Calculated properties

Ni$_{3}$GeSi$_{5}$ in Imm2, H interstitial (H$_{\mathrm{i}}$) / DFT (r2SCAN) / H binding energy (one added atom): -1.55 eV / relaxation volume of one H interstitial: 7.3 Å^3 / change in the cell's net magnetic moment due to a single hydrogen interstitial: 0.00 μ_B
CmNiSi3 in I4mm, interstitial H / DFT (r2SCAN) / H binding energy (one added atom): -0.93 eV / relaxation volume of one H interstitial: 4.6 Å^3 / change in the cell's net magnetic moment due to a single hydrogen interstitial: 0.03 μ_B
YKTe$_{2}$ in R$\bar{3}$m, H interstitial (H$_{\mathrm{i}}$) / r2SCAN+rVV10 / H binding energy (one added atom): -1.61 eV / relaxation volume of one H interstitial: 2.7 Å^3 / change in the cell's net magnetic moment due to a single hydrogen interstitial: 1 μ_B
Ga$_{3}$CuLu in I4mm, H interstitial (H$_{\mathrm{i}}$) / BEEF-vdW / H binding energy (one added atom): -0.75 eV / relaxation volume of one H interstitial: 4.9 Å^3 / change in the cell's net magnetic moment due to a single hydrogen interstitial: 0.00 μ_B